The band of the up-and-down vibration of H bonded to three Cu (one mode per cell) at the reacting site after the step aniline → NHPh* + H* (aniline dissociates at a bond to H) on bare Cu(111) (0.9 nm² cell) was studied in PBEsol (remark: not checked against measurements; the product may have lower forms), where its infrared intensity (per cell, field normal to the surface) equals 0.8 km/mol. Oᵢ diffusion in hexagonal vanadium disilicide (space group P6₂22) (in the fastest direction, within the (001) plane, under 1 bar of O2, as if the solution stayed dilute and no compound formed) was studied in r²SCAN+rVV10 + harmonic transition-state theory on rescaled r²SCAN geometries and vibrations (remark: not checked against measurements; a lower path may have been missed), where its log10 of the permeability in atoms/(m s) (100 °C) equals 9.9, its log10 of the permeability in atoms/(m s) (400 °C) equals 13.1 and its log10 of the permeability in atoms/(m s) (800 °C) equals 14.7. O₂ on GaN(101̄0) capped by one F per surface Ga and one H per surface N (coverage 1.01 per nm², reacted: split into NOH (with NH from the surface, unbound) and O (on Ga), 1 O-O bond opened) was studied in RPBE-D3//r²SCAN+rVV10 (remark: not checked against measurements; other products may be lower), where its reactive adsorption energy from the gas (negative if exothermic) equals -0.99 eV. Within HSE06-D3(BJ)//r²SCAN+rVV10, the reaction O-SiH2I* + OH → O-SiHI* + H2O (hydrogen abstraction by a radical; following O-H* + SiH2I2 → O-SiH2I* + HI; the grafted Si is bonded to one O of the surface) on α-cristobalite SiO₂(101) surface with 4.9 single silanol groups/nm² (1.63 nm² cell) (remark: the saddle may be that of another motion) is found to have a calculated gap of the thin slab with its surface states (at the transition state) of 1.85 eV. Within r2SCAN, an O atom (bonded to 1 In, 1 Ga and 1 Zn; to 2 In, 1 Ga and 1 Zn without the defect; 3.20 Å from the defect) at an O vacancy holding one H (charge -1; as H on metal; the missing O was bonded to 1 In, 1 Ga and 1 Zn; nearest metals Ga at 1.5 Å, Zn at 1.9 Å, In at 2.0 Å, Zn at 3.4 Å and Zn at 3.7 Å) in amorphous mixed oxide of indium, gallium and zinc in the atomic proportions 2:1:2 (remark: not checked against measurements; a learned potential made the glass; it may ionize in a larger cell; metals trap two of the electrons, and in HSE06 such forms are almost never as stable as charge +1; without the cell's charged background, about 0.2 eV higher per unit of positive charge; with the core hole its sign may differ) is found to have an initial-state O 1s binding-energy shift (relative to its element's mean in the defect-free film) of -0.28 eV and an initial-state O 1s binding-energy shift (relative to the same atom without the defect) of -0.41 eV. Within HSE06 on r²SCAN geometries, an In atom (bonded to 6 O; to 5 O without the defect; 3.44 Å from the defect) at an O vacancy holding two H (charge 0; as two H on metals; the missing O was bonded to 1 In and 2 Zn; nearest metals Zn at 2.0 Å, In at 2.1 Å, Zn at 2.3 Å, In at 3.4 Å and In at 3.4 Å) in amorphous In-Zn oxide (In:Zn = 2:1) (remark: such values missed their lab check, which had only other elements; a learned potential made the glass) is found to have a quadrupole coupling C_Q of ¹¹⁵In of -274 MHz. An O atom (neighbours Ga at 1.83 Å (which has 4 O), Zn at 2.07 Å (5 O), In at 2.20 Å (6 O), Ga at 2.32 Å (5 O); 2.97 Å from the defect) at interstitial H (charge -1; as H on metal; nearest metals Ga at 1.6 Å, Ga at 2.9 Å, In at 3.0 Å, Zn at 3.5 Å and Ga at 3.5 Å) in amorphous mixed oxide of indium, gallium and zinc in the atomic proportions 3:2:1 was studied in LAK ΔSCF on r²SCAN geometries (remark: not checked against measurements; a learned potential made the glass; usually not the lowest form at this charge; without the cell's charged background, about 0.2 eV higher per unit of positive charge), where its core-level O 1s binding-energy shift (relative to its element's mean in the defect-free film) equals -0.17 eV. Within HSE06 on r²SCAN geometries, an O atom (of a hydroxyl; neighbours Zn at 1.93 Å (which has 4 O), In at 2.06 Å (5 O); H at 0.972 Å; 0.97 Å from the defect) at interstitial H (charge -1; as a hydroxyl; nearest metals In at 2.5 Å, Zn at 2.7 Å, Zn at 2.7 Å, In at 3.6 Å and Ga at 3.6 Å) in amorphous InGaZnO4 of low density (4.75 g/cm³) (remark: such values missed their lab check; a learned potential made the glass; metals trap two of the electrons, and in HSE06 such forms are almost never as stable as charge +1) is found to have a quadrupole coupling C_Q of ¹⁷O of -6.87 MHz and a field-gradient asymmetry η of 0.61. Within DD-PBE0 on HSE06 geometries, the aluminum–calcium complex (Al_Y–Ca_Y) in cubic yttrium oxide (space group Ia3̄) (charge 0, spin 1/2, on the Y site with 6 O at a mean 2.28 Å and the Y site with 6 O at a mean 2.28 Å, about C1 symmetry) (remark: a lower, rearranged state exists) is found to have a net spin on all the Al atoms of -0.01 electrons, a net spin on all the Ca atoms of 0.00 electrons, a net spin on all the O atoms of 1.03 electrons and a net spin on all the Y atoms of -0.02 electrons. Within HSE06 on r²SCAN geometries, a Zn atom (with a share of the trapped electrons; neighbours O at 2.00, 2.04 and 2.07 Å; nearest metal Zn at 2.82 Å; 1.68 Å from the defect) at an O vacancy (charge 0; the missing O was bonded to 4 Zn; nearest metals Zn at 1.7 Å, Zn at 1.8 Å, Zn at 1.9 Å, Zn at 2.1 Å and Zn at 3.2 Å) in non-crystalline In-Zn oxide of metal composition In:Zn = 1:5 (remark: such values missed their lab check; a learned potential made the glass; it may ionize in a larger cell; the sign means little, as η is near 1) is found to have a quadrupole coupling C_Q of ⁶⁷Zn of 18.8 MHz and a field-gradient asymmetry η of 0.89. Within PBEsol on r²SCAN geometries, the Al primary knock-on atom (PKA) in hexagonal aluminum nitride (space group P6₃mc) (wurtzite structure, bonded to 4 N, 192-atom cell at 0 K, kicked about 3° off [0001], 3° from pointing at a bonded neighbour, on a line that passes 0.1 Å from the N atom 1.9 Å ahead, one trajectory after a recoil of 106 eV) (remark: not checked against measurements) is found to have a potential energy over the perfect crystal's (at the trajectory's highest frame) of 69.97 eV. a single Sb adatom on the Hf(0001) surface was studied in transition-state theory on r²SCAN+rVV10 with PBEsol's prefactor (remark: this method missed its lab check on barriers; the slab's magnetism may be an artefact), where its rate per path of hopping in the easiest direction (25 °C) equals 2.6e+10 s⁻¹ and its rate per path of hopping in the easiest direction (100 °C) equals 5.9e+10 s⁻¹. An O atom (bonded to 2 In and 1 Ga; 3.86 Å from the defect) at an O vacancy (charge +2; the missing O was bonded to 1 In and 3 Ga; nearest metals Ga at 2.2 Å, Ga at 2.3 Å, Ga at 2.3 Å, In at 2.7 Å and Ga at 3.0 Å) in non-crystalline In-Ga oxide of metal composition In:Ga = 1:1 was studied in HSE06 on r²SCAN geometries (remark: such values missed their lab check; a learned potential made the glass), where its quadrupole coupling C_Q of ¹⁷O equals 5.00 MHz. Within ωB97M-V/SMD//B3LYP-D4, the aqueous cleavage of the Y-O bond of Y(OH)2(H2O)-OSi(OH)3 (a cluster model of a silicate of Y) by HF with H3O⁺ (3 further explicit waters, etchant at 1 mol/L, its parts already together, a path on which the metal first binds the new group) (remark: this method missed its lab check; the change with temperature is unreliable; the metal has fewer neighbors than in many solids, so may react far more easily than its film; the metal may hold too few waters; ωB97M-V's barriers on metals are below measured ones; forms with a further bridge, which can be much lower, were left out) is found to have a Gibbs energy barrier at 80 °C (largest rise from the reactants or any minimum reached first) of 47.6 kJ/mol and a log10 of the Eyring rate per bond in s⁻¹ (80 °C, 1 mol/L of preassociated etchant) of 5.8. Within harmonic transition-state theory on optB88-vdW//rev-vdW-DF2, the reaction Ti(CH3)2Cp2* → Ti(cyclo[CCHCHCHCH])(CH3)2(Cp)* + H* on Si/Ti-terminated Ti5Si3(0001) (remark: the same calculation in rev-vdW-DF2 missed its lab check on barriers; the program warned about an electronic state; an adsorbate's ring lies on the surface, and has nearly left its metal; the barrier may be too low, as DFT didn't follow the whole path) is found to have a log10 of the backward rate constant in s⁻¹ (300 °C, per site at unit coverages) of -3.7. Within r²SCAN+rVV10//rev-vdW-DF2, CH₃CH(CH₃)NC(CH₂)NC(CH₂)CH₃ on the (001) face of Al/Cu-terminated η2-CuAl in the b < c < a setting (remark: the same calculation in rev-vdW-DF2 missed its lab check) is found to have a formation energy (against CH4(g), NH3(g) and H2(g)) of 6.81 eV. Within r²SCAN molecular dynamics, one impact of a neutral 50 eV Ar atom on monoclinic HfO₂(1̄11) hydroxylated with 2.3 nm⁻² terminal and 2.3 nm⁻² bridging OH, then with 3.1 nm⁻² of the OH exchanged for Cl (incident along the normal, aimed at a point 0.1 Å from the highest Hf atom, on a line that passes 1.87 Å from O at the top and 0.10 Å from Hf 1.0 Å below the top, slab at 0 K) (remark: the pseudopotentials make the closest collision's repulsion too high; one trajectory, not a mean) is found to have a greatest depth of the Ar (below the host's highest atom, negative above it) of -0.34 Å, a closest approach of the projectile to any Cl atom of 2.45 Å, a closest approach of the projectile to any H atom of 2.25 Å, a closest approach of the projectile to any Hf atom of 1.38 Å and a closest approach of the projectile to any O atom of 2.01 Å. Within harmonic transition-state theory on r²SCAN+rVV10//rev-vdW-DF2, the step IrCl(CO)₃* + B* → Ir(CO)₃* + BCl* on Ir(111) with a preadsorbed B coverage of 21.3 nm⁻² (1.03 nm² cell) (remark: the same calculation in rev-vdW-DF2 missed its lab check on clean surfaces' barriers; the surface itself rearranges; an adsorbed state may be short-lived; the search may have missed a lower arrangement of the layer; may be too fast, as any rise to the separated fragments isn't counted) is found to have a log10 of the forward rate constant in s⁻¹ (200 °C, per site at unit coverages) of 2.5, a log10 of the forward rate constant in s⁻¹ (300 °C, per site at unit coverages) of 4.7 and a log10 of the forward rate constant in s⁻¹ (400 °C, per site at unit coverages) of 6.2. the reaction NbBr5* → NbBr4* + Br* on Si-terminated NbSi2(10-12) precovered with 7.8 Cl per nm² (1.53 nm² cell) was studied in harmonic transition-state theory on rev-vdW-DF2 (remark: this method missed its lab check on clean surfaces' barriers; the surface itself rearranges; an adsorbed state may be short-lived; the layer has a lower arrangement that the search missed; the layer rearranges into a higher form than its reference, and a lower one may exist; may be too fast, as any rise to the separated fragments isn't counted), where its log10 of the forward rate constant in s⁻¹ (200 °C) equals 6.3, its log10 of the forward rate constant in s⁻¹ (300 °C) equals 7.5 and its log10 of the forward rate constant in s⁻¹ (400 °C) equals 8.2. a Ga vacancy near the interface of HfO2 on GaAs(110) (5.0 Å into the GaAs from interface 2, the lower (110) face of GaAs against HfO2, at a site bonded to 4 As) was studied in HISS (remark: one site in one model; a metastable level in HSE06; the defect moves or rebonds away from this site; the same calculation in HSE06 missed its lab check), where its transition level above valence band of GaAs (+3/+2) equals 0.46 eV and its transition level above valence band of GaAs (+1/0) equals 1.11 eV. Within r²SCAN ΔSCF on HSE06 geometries, an N atom (bonded to 1 H at 1.02 Å and 2 Si at 1.75 to 1.81 Å; 2.7 Å from the defect's centre; 2.2 Å into the amorphous Si3N4 from the interface at the N face (000-1) of Al0.25Ga0.75N) at an N vacancy (charge -1; 3.7 Å into the amorphous Si3N4 from the interface at the N face (000-1) of Al0.25Ga0.75N) in a stack of Si₃N₄ on polar Al₀.₂₅Ga₀.₇₅N surfaces (remark: atoms' shifts narrowly missed their lab check; one small model of the interface) is found to have a core-level N 1s binding-energy shift (relative to the same atom without the defect) of -0.27 eV. The reaction Si-H* + PCl3 → Si-PCl2* + HCl (ligand exchange on a hydrogen-ended surface) on H-terminated Si(100)-(2×1) with one H per dimer atom (1.18 nm² cell) was studied in transition-state theory on HSE06-D3(BJ)//r²SCAN+rVV10 (remark: not checked against measurements; a lower path may exist), where its log10 of the rate constant of crossing the barrier in s⁻¹ (from the adsorbed state, 300 °C) equals -4.0 and its log10 of the rate constant of crossing the barrier in s⁻¹ (from the adsorbed state, 400 °C) equals -1.5. the transition state of the gas-phase protolysis InCp + CH3C(O)OH → In(CH3C(O)O) + CpH (singlet path) was studied in ωB97X-D3(BJ), where its In-C distance (breaking bond) equals 2.87 Å, its In-C Mayer bond order (breaking bond) equals 0.62, its H-O distance (breaking bond) equals 1.26 Å, its H-O Mayer bond order (breaking bond) equals 0.42, its In-O distance (forming bond) equals 2.37 Å and its In-O Mayer bond order (forming bond) equals 0.32. the third transition state in the aqueous cleavage of the Si-O bond of Si(OSiH3)3-OSiH3 (a cluster model of SiO2) by HF with H3PO4 (3 further explicit waters, etchant at 1 mol/L, its parts already together, associative path; at this point: Si-O breaks) was studied in ωB97M-V/SMD//B3LYP-D4, where its Si-O Wiberg bond order (bond to the leaving group) equals 0.17, its intrinsic atomic orbital charge on the central Si equals 1.94 e and its intrinsic atomic orbital charge on the leaving O equals -0.86 e. Within optB86b-vdW on r²SCAN geometries, V impurity in trigonal ditantalum nitride (space group P3̄1m) (rich limits set by the pure elements or spontaneous vacancies, ignoring other compounds) (remark: not checked against measurements) is found to have an equilibrium activation energy of diffusion as an interstitial, from its most stable site (Ta-rich) of 6.80 eV and an equilibrium activation energy of diffusion as an interstitial, from its most stable site (N-rich) of 8.35 eV. Ge adatom on θ-TaN(0001) with 1 ML NH at the next N sites was studied in r²SCAN+rVV10 (remark: not checked against measurements; the program warned about an electronic state; the slab's magnetism may be an artefact; an idealized termination), where its adsorption energy from the free atom (negative if bound) equals -3.468 eV. The reaction HCl(g) → HCl(surface, split or whole) on reconstructed hydroxylated hexagonal La₂O₃(0001) with OH groups after adsorption of 5.0 HCl/nm² (1.20 nm² cell) was studied in r²SCAN+rVV10 (remark: not checked against measurements; a rebuilt layer, which a real surface needn't reach), where its mean reaction energy (from zero up to this coverage) equals -2.22 eV and its mean reaction energy (from 3.3 per nm² up to this coverage) equals -2.02 eV. An ordered monolayer of the sulfonic acid C4H10O3S (R-SO3H → RSO3* + H*, R = butyl, H* on a surface anion) on bare β-Ga₂O₃(010) (1.46 molecules per nm², 1 per cell) was studied in rev-vdW-DF2 (remark: this kind of calculation missed its lab check), where its monolayer thickness (from the uncoated surface's top atom to the molecules', not counting H) equals 3.6 Å. Mo on Si's site at the C core of the 90° Shockley partial in SiC (space group F-43m) (Burgers vector 1/6⟨112⟩, line along ⟨110⟩, glide plane (111), core structure: glide set, with the double-period reconstruction, one defect per 12.3 Å of line) was studied in r2SCAN (remark: not checked against measurements), where its transition level above the bulk valence band (0/-1, at the core) equals 1.60 eV, its transition level above the bulk valence band (+2/+1, in the bulk) equals 0.38 eV and its transition level above the bulk valence band (+1/0, in the bulk) equals 0.94 eV. Within r2SCAN, an In atom (bonded to 5 O; to 6 O without the defect; 2.84 Å from the defect) at an O vacancy with one H 2.6 Å away (charge -1; as H on metal; the missing O was bonded to 3 In; the metals nearest to the vacant site are In at 1.7 Å, In at 1.8 Å, In at 2.3 Å, In at 3.1 Å and Ga at 3.4 Å) in amorphous In-Ga-Zn oxide (In:Ga:Zn = 2:1:1) (remark: such values missed their lab check, which had only other elements; a learned potential made the glass; it may ionize in a larger cell; metals trap two of the electrons, and in HSE06 such forms are almost never as stable as charge +1) is found to have a quadrupole coupling C_Q of ¹¹⁵In of 250 MHz and a field-gradient asymmetry η of 0.23. Within RPBE, fcc Au symmetric tilt Σ5 (210)/[001] GB with N solute (one solute atom per 0.76 nm²) (remark: only its sign in r2SCAN was checked against measurements) is found to have a Rice-Wang change in the work of separation per solute atom (negative if embrittling) (solute left where the cleavage finds it) of -0.65 eV. the formation of RhH(Me-amd)(CH₃O)(CO)₂ from Rh(Me-amd)(CO)₂ and CH₃OH by gas-phase oxidative addition (Me-amd: N,N'-dimethylacetamidinate) was studied in ωB97X-D3(BJ), where its Hirshfeld charge on the Rh in the first reactant equals 0.22 e, its O-H distance (reacting bond in the second reactant) equals 0.96 Å, its O-H Mayer bond order (reacting bond in the second reactant) equals 0.98 and its Hirshfeld charge on the O in the second reactant equals -0.26 e.